DFT results

We ran HSE06 on r2SCAN geometries on an O atom (bonded to 2 Ga and 2 Zn; 3.93 Å from the defect) at an O vacancy (charge +2; the missing O was bonded to 2 In and 2 Zn; nearest metals In at 2.4 Å, Zn at 2.4 Å, Zn at 2.5 Å, In at 2.7 Å and Ga at 3.4 Å) in low-density a-InGaZnO4 model with ρ = 5.24 g·cm⁻³ (remark: such values missed their lab check; a learned potential made the glass) and found that its ¹⁷O quadrupole coupling C_Q (eQV_zz/h) is -4.75 MHz.